Calculated properties

otherwise H-covered Si(001)-2×1 with rebonded SB steps, reaction SiH4(g) → SiH3* + H* (dissociative adsorption) at the two atoms of the upper terrace's last dimer (bare Si and bare Si), 4.73 nm² cell
functional: transition-state theory on HSE06-D3(BJ)//r2SCAN+rVV10 with a ωB97M-V cluster correction
remark: r2SCAN+rVV10 missed its lab check on barriers
common logarithm of the barrier-crossing frequency per free site, in s⁻¹, from the gas at 1 Torr and 400 °C: 2.3
common logarithm of the barrier-crossing frequency per free site, in s⁻¹, from the gas at 1 Torr and 600 °C: 2.5
common logarithm of the barrier-crossing frequency per free site, in s⁻¹, from the gas at 1 Torr and 800 °C: 2.6
common logarithm of the barrier-crossing frequency per free site, in s⁻¹, from the gas at 1 Torr and 1000 °C: 2.7
log10 of the rate constant in s⁻¹ from the adsorbed state at 400 °C: 8.6
log10 of the rate constant in s⁻¹ from the adsorbed state at 600 °C: 9.1